Calculated properties

crystal & case & method & remark & Ec − E(+1/-1), lowest-energy site for each charge state [eV] \\
\hline
H interstitial in amorphous Sn-Zn-O (Sn:Zn = 1:2) & 154-atom supercell, sample 1 & DFT-r2SCAN & a learned potential made the glass; not checked against measurements; the RPA puts such levels lower in energy; the trap may ionise in a larger cell & -0.70 \\